SrRh$_4$Sb$_2$ (P4$_2$/mnm) by DFT (r2SCAN) -> shear elastic modulus 56 GPa, tensile modulus 148 GPa
TaTe$_4$ (P4/mcc), H$_{i}$ by r2SCAN+rVV10 -> interstitial hydrogen binding energy -0.60 eV, excess volume of the cell with one added H atom over the pristine cell 6.5 Å³, change in total magnetization of the cell upon insertion of one H atom 0.00 Bohr magnetons
CaHg2 (P6/mmm), (10-11) surface by r2SCAN+rVV10 -> surface formation energy 0.79 J/m2
PbBi$_2$Se$_4$ (R$\bar{3}$m) by hybrid DFT (HSE06) -> calculated energy band gap 0.71 eV; vs observed: band gap = 0.32 eV
HfPd$_4$In$_3$ (I4/mmm), (114) surface plane by DFT (r2SCAN) -> surface formation energy 1.17 J/m2
Sc3Sb2Se (Immm), temperature: 1200 by PET-MAD -> maximum minus minimum axial CTE (300–1200 K, uMLIP MD) 1.6 10⁻⁶/K
DyPtAl (Pnma) by DFT (r2SCAN) (remark: 4f moments left out) -> net spin moment 0.00 μB per atom
Ba$_3$Cr$_2$O$_8$ (R$\bar{3}$m) by DFT (r2SCAN) (remark: the magnetic order is undecided) -> largest atomic magnetic moment 0.74 Bohr magnetons, magnetization 0.00 T